DFT results

| Formula | Case | Method | Remark | Calculated band gap (at the transition state) [eV] |
|---|---|---|---|---|
| polar o-phase of ZrO2 (Pca2₁) | (111) film, biaxial strain ε = -2%, uniform switching, oxygen passing through the cation planes via the Pbcm structure | HSE06 on r2SCAN+rVV10 geometries | - | 5.60 |
| polar orthorhombic (Pca21) ZrO2 with Ca on 3.12% of the cation sites, compensating vacancies on 1.56% of the O sites and uncompensated vacancies on 1.56% of the O sites | stress-free, one quasi-random Zr31CaO62 cell, uniform polarization reversal with the polar and spacer layers swapping roles | HSE06 on r2SCAN+rVV10 geometries | - | 2.10 |
| Cd-doped polar orthorhombic ZrO2 (Pca2₁) with Cd on 6.25% of cation sites and charge-compensating vacancies on 3.12% of O sites | unstressed, one Zr30Cd2O62 SQS, uniform polarization inversion, SA-type oxygen displacement across the cation planes, Pbcm structure on the path | HSE06 on r2SCAN+rVV10 geometries | - | 4.36 |
| wurtzite GaN alloyed with Gd at 50% of the cation sites | unstressed, one Ga24Gd24N48 SQS, +P to −P along the lowest unconstrained path located, 48 f.u. switched | HSE06 on r2SCAN+rVV10 geometries | 4f levels left out | 2.56 |